- gaseous Ge(vinyl)4: PBE0-D3(BJ) dipole moment 0.17 D, orbital energy of the HOMO -7.58 eV, calculated HOMO–LUMO gap 7.02 eV, ZPE 445.2 kJ mol⁻¹, S° at T = 298 K 464 J/(mol K), calculated harmonic wavenumber of the strongest IR absorption band 609 cm⁻¹
- amorphous InGaZnO4 generated with a cooling rate of 270 K/ps, O atom (bonded to 3 In; 2.98 Å from the defect) at an O vacancy (charge 0; the missing O was bonded to 2 In and 2 Zn; nearest metals Zn at 1.5 Å, Zn at 1.9 Å, In at 1.9 Å, In at 2.4 Å and Ga at 3.5 Å): LAK on r2SCAN geometries (remark: such values missed their lab check; a learned potential made the glass) ¹⁷O quadrupole coupling constant (C_Q) 6.08 MHz
- hydroxylated (-111) surface of monoclinic HfO2 with 2.3 terminal and 2.3 bridging OH groups per nm², C atom (bonded to 2 C and F) of intact adsorbed hexafluorobutadiene, areal coverage of 0.76 per square nanometer: r2SCAN on r2SCAN+rVV10 geometries (remark: a bond of the surface opens) Bader charge on C in the ground state 0.81 e, Bader charge of C with the core hole (hole charge included) -0.51 e, increase in the adsorbate's Bader electron population with the core hole (an overestimate of the charge transfer) 0.19
- CNH2(ads) → CNH(ads) + H(ads) on the Ru(10-15) surface: rev-vdW-DF2 (remark: this method missed its lab check) intrinsic activation energy of the surface step, from the adsorbed reactant 0.82 eV
- bond cleavage in CH2CHC* yielding CHCHC* and H* on the Mo/N-terminated (001) facet of β-phase Mo2N: rev-vdW-DF2 (remark: not checked against measurements; the program warned about an electronic state) ΔEr (each adsorbed species calculated separately) 0.76 eV
- amorphous organosilica (SiCOH) with a quarter of its siloxane linkages replaced by Si-CH2-Si (represented by Si32C16O48H32), reaction Si-C + HCl → Si-Cl + H-C of one molecule with one Si-C bond, single typical site: bond length 1.86 Å, Si under attack with 2 O and 2 C neighbors, departing C with 2 H and 2 Si neighbors and angles to the bond of 107°, 110° and 115°: r2SCAN+rVV10 (remark: this method missed its lab check on reaction energies; the glass is a bond-switching model) reaction energy ΔE referenced to the isolated molecule and the bare glass, negative if favorable 0.27 eV
- α-cristobalite SiO2(101) with 4.9 NH2 per nm², band of the Si-N stretch of NH2 bonded to Si (mixed with the motion of the slab's own bonds; rock of NH2 bonded to Si; 2 modes per cell) at the reacting site before the step N-H* + HfCl4 → N-HfCl3* + HCl, 1.6 nm² cell: HSE06-D3(BJ) (remark: one of several forms of this termination) d_avg of the bonds involved in the stretching mode 1.705 angstrom
- atomic N adsorbed on TiN(111), with a full layer of NH in the places of the next N, coverage 1.08 per nm²: vdW-DF2 (remark: not checked against measurements; an idealized termination; a bond of the surface opens) adsorption energy, defined as E(adsorbate/surface) − E(surface) − E(free adsorbate) -3.47 eV, adsorption energy with respect to 1/2 N2(g) 1.65 eV
- monoclinic (P21/c) ZrO2 with Sc on 3.12% of the cation sites and Nb on 3.12% of the cation sites, stress-free, one quasi-random Zr30ScNbO64 cell: r2SCAN+rVV10 mean net Bader charge of Sc 2.13 e, mean net Bader charge of Zr 2.68 e, mean net Bader charge of Nb 2.87 e, mean net Bader charge of O -1.34 e
- gas-phase reaction Rh(tfac)3 + H2 → RhH(tfac)2 + Htfac, tfac: trifluoroacetylacetonato: transition-state theory on ωB97M-V//PBE0-D3(BJ) (remark: not checked against measurements; oxidative addition wasn't searched) log10 of the pseudo-first-order rate constant in s⁻¹ at 100 Pa of co-reactant and 200 °C -12.1, log10 of the pseudo-first-order rate constant in s⁻¹ at 100 Pa of co-reactant and 300 °C -9.2, log10 of the pseudo-first-order rate constant in s⁻¹ at 100 Pa of co-reactant and 400 °C -7.1
- amorphous indium zinc oxide with an atomic In:Zn ratio of 1:1, O atom (bonded to 3 In and 1 Zn; 3.40 Å from the defect) at an O vacancy holding two H (charge +2; as one H on metal and a hydroxyl; the missing O was bonded to 2 In and 1 Zn; nearest metals Zn at 1.9 Å, In at 2.0 Å, In at 2.3 Å, In at 3.2 Å and In at 3.4 Å): r2SCAN (remark: such values missed their lab check; a learned potential made the glass) ¹⁷O quadrupole coupling constant (C_Q) -1.37 MHz, electric field gradient asymmetry parameter 0.83
- O vacancy with 2 Al in place of Zr and Hf beside it near the interface of orthorhombic Hf0.5Zr0.5O2(100) on amorphous SiO2, 0.7 Å deep in the o-phase Hf0.5Zr0.5O2, relative to interface 1: HISS (remark: one site in one model; shallow levels aren't counted; includes a wider rearrangement of the stack) favored charge state at EF = EV of orthorhombic Hf0.5Zr0.5O2 0.00 e, q_stable at EF = E_CBM of orthorhombic Hf0.5Zr0.5O2 -2 e
- H_i at the Si3N4/GaN interface for both polarities of GaN, 1.8 Å into the amorphous Si3N4 from interface 2, the N face, (000-1), of GaN against Si3N4, bonded to 1 N at charge +1, bonded to 1 Si at charge -1, Fermi level at the VBM of GaN, against H2 molecules: HISS (remark: one site in one model; not checked against measurements) formation energy, charge state +1 -4.20 eV
- H interstitial in 2:1:2 (In:Ga:Zn) amorphous In-Ga-Zn oxide, realization no. 2 of the 161-atom cell: HSE06 (remark: a learned potential made the glass; the activation energy is too high, to judge by measurements) migration energy for long-range transport measured from the global-minimum site, charge state +1 1.54 eV
- tetragonal WSi2 [I4/mmm], (110) stacking fault, 1/4[1-11] shift, biaxially compressed by 2% parallel to the fault: LDA on r2SCAN geometries (remark: the same calculation in r2SCAN missed its lab check) planar fault energy 536 mJ/m²
- amorphous mixed oxide of indium, gallium and zinc in the atomic proportions 1:1:4, H atom (of a hydroxyl; nearest O at 0.982 and 1.95 Å; its O has Zn at 2.02 Å (which has 4 O), Zn at 2.09 Å (4 O), In at 2.27 Å (5 O)) at an O vacancy holding two H (charge +2; as one H on metal and a hydroxyl; the missing O was bonded to 1 In and 3 Zn; nearest metals Zn at 1.9 Å, Zn at 2.0 Å, Zn at 2.4 Å, In at 2.6 Å and Ga at 3.1 Å): LAK on r2SCAN geometries (remark: such values missed their lab check, which had only other elements; a learned potential made the glass) ²H C_Q 0.245 MHz, electric field gradient asymmetry parameter 0.03
- otherwise H-covered Si(001)-2×1, reaction B2H6(g) → BH3* + BH3(g) (dissociative adsorption; one BH3 stays on the Si atom) at the two atoms of one dimer (bare Si and bare P), 2.36 nm² cell: rev-vdW-DF2//r2SCAN+rVV10 (remark: r2SCAN+rVV10 missed its lab check on barriers; a lower path may exist; no saddle was found) energy barrier measured from the adsorbed state 1.28 eV, energetic span δE, max(Ej − Ei) with state j after state i, desorption included 1.28 eV
- wurtzite AlN [P63mc], Cl on N's site, charge +1, spin 1/2, about Cs symmetry, nucleus: Al with 4 N at 1.90 to 1.93 Å and 1 Al at 2.59 Å, 2.59 Å from the atom with the most spin, mean of 2 alike: PBEsol on HSE06 geometries (remark: the isotropic part lacks core polarization) isotropic hyperfine parameter a for ²⁷Al 15.0 MHz, ²⁷Al anisotropic hyperfine constant b (A∥ = a + 2b) 7.71 MHz
- tetragonal CsAgCl3 [I4/mmm], structure optimized with r2SCAN: PBEsol (remark: without dispersion, so weakly bound layers or chains may lie too far apart) resistivity–mean free path product for transport along a, constant-λ approximation 53.5 ×10⁻¹⁶ Ω m², product of bulk resistivity and electron mean free path for current along c, with constant mean free path 135 ×10⁻¹⁶ Ω m², resistivity-mean free path product ρλ in the constant-λ approximation (from the orientationally averaged conductivity) 67.0 ×10⁻¹⁶ Ω m²
- orthorhombic HfSi [Pnma], Hf-on-Si antisite: RPBE + dilute-defect thermodynamics with r2SCAN vibrations (remark: not checked against measurements) log10 of the equilibrium defect concentration per lattice site at 400 °C in the stoichiometric crystal -34.4, log₁₀ of the thermal-equilibrium defect concentration per lattice site at 400 °C for an 0.2 at.% Hf excess -10.3, log₁₀ of the thermal-equilibrium defect concentration per lattice site at 400 °C for an 0.2 at.% Si excess -51.3
- amorphous mixed oxide of indium, gallium and zinc in the atomic proportions 3:1:2, O atom (neighbours Ga at 1.82 Å (which has 4 O), Zn at 1.92 Å (4 O), Zn at 1.94 Å (3 O); 3.19 Å from the defect) at interstitial H (charge -1; as H on metal; nearest metals Zn at 1.6 Å, In at 2.1 Å, Zn at 2.6 Å, Zn at 2.7 Å and Zn at 3.1 Å): LAK on r2SCAN geometries (remark: such values missed their lab check; a learned potential made the glass; usually not the lowest form at this charge) ¹⁷O quadrupole coupling constant (C_Q) 3.69 MHz, electric field gradient asymmetry parameter 0.81
- bare buckled-dimer Si(100)-p(2×2) surface, band of the rock of CH2 bonded to C and N (mixed with the rock of CH3 bonded to C; 4 modes per cell) at the reacting site after the step Hf(NEtMe)4 → Hf(NEtMe)3* + NEtMe*, lateral cell size 1.2 nm²: r2SCAN+rVV10 (remark: the product may have lower forms) relative weight of the specified vibration in the band 47 %
- SiH3F(ads) → SiH2F(ads) + H(ads) on the Ir(211) surface: harmonic transition-state theory on RPBE//rev-vdW-DF2 (remark: it probably has a faster way to split; no saddle was found on the path; the reactant is unbound in this method, so this means little) log10(kf/s⁻¹) at 200 °C 12.7, log10(kf/s⁻¹) at 300 °C 12.8, log10(kf/s⁻¹) at 400 °C 12.9
- bare monoclinic-phase ZrO2 (-111) substrate, surface Zr atom (bonded to 7 O; 1.4 Å below the surface's top heavy atom; one of 3 alike): r2SCAN ΔSCF on r2SCAN+rVV10 geometries (remark: its lab check passed, but had no case like this; less sure for a transition metal in a compound) Zr 3d5/2 relative binding energy (substrate line set to zero) -0.23 eV, Zr 3d5/2 CLS in the initial-state approximation, relative to the substrate peak -0.36 eV, final-state contribution to the Zr 3d5/2 core-level shift relative to the substrate peak 0.13 eV
- aqueous ligand substitution [RuO(O2)(OH)2(H2O)] + H2O2 → [RuO(HO2)(O2)(OH)(H2O)] + H2O, ligand, in any protonation state: peroxide: ωB97M-V/SMD//B3LYP-D4 with no outer waters (remark: not checked against measurements, and ωB97M-V/SMD's mean absolute error on binding constants is 8.1 log units; a ligand is largely a radical, so the oxidation state is only formal) common logarithm of the reaction equilibrium constant at 25 °C 3.5, ΔrG⦵(25 °C) -20.0 kJ mol⁻¹
- hydrogen-covered 4H-SiC(0001), reaction SiH3(g) + H* → SiH4(g) (abstraction by a radical) at a surface Si atom, 0.98 nm² slab cell: HSE06-D3(BJ)//r2SCAN+rVV10 with a ωB97M-V cluster correction (remark: not checked against measurements) adsorption energy of the reactant before it reacts (negative values mean binding) -0.21 eV, energy of reaction between isolated reactants and isolated products 0.00 eV, E_rxn with the gaseous product still adsorbed, relative to the separated reactants -0.14 eV, product desorption energy 0.14 eV
- product complex of the vapor-phase ligand redistribution SnCl2 + AlH3 → SnHCl + AlH2Cl, multiplicity = 1: PW6B95-D3(BJ)//ωB97X-D3(BJ) (remark: not checked against measurements) enthalpy minus the summed enthalpies of the isolated reactants, all at 298 K -160.3 kJ mol⁻¹
- amorphous indium zinc oxide with an atomic In:Zn ratio of 2:1, Zn atom (bonded to 4 O at 1.95 to 2.05 Å) (the lower in coupling of 2 such), defect-free quenched configuration #1: HSE06 on r2SCAN geometries (remark: such values missed their lab check; a learned potential made the glass) ⁶⁷Zn NMR quadrupolar coupling parameter C_Q 17.4 MHz
- gaseous Ir(OMe)2, name: dimethoxoiridium: r2SCAN-D4//ωB97X-D3(BJ) (remark: not checked against measurements; a ground state's spin is unsure) VIE 7.93 eV, adiabatic IP 7.24 eV, vertical EA 0.98 eV, EA_ad 1.57 eV
- metathesis reaction TaBr5 + SiCl4 → TaBr4Cl + SiBrCl3 in the gas phase: CCSD(T)//ωB97X-D3(BJ) (remark: not checked against measurements) ΔH of reaction at 298 K 5.8 kJ mol⁻¹
- gas-phase dissociative electron attachment e⁻ + RuCpCl → RuCp + Cl⁻: B2GP-PLYP-D3(BJ)//ωB97X-D3(BJ) (remark: not checked against measurements) 0 K thermochemical limit for the reaction 1.50 eV
- gas-phase ion-pair formation e⁻ + Si(NH2)(NMe2) → Si(NMe2)⁺ + NH2⁻ + e⁻: PBE0-D3(BJ)//ωB97X-D3(BJ) (remark: not checked against measurements) 0 K thermochemical limit for the reaction 10.06 eV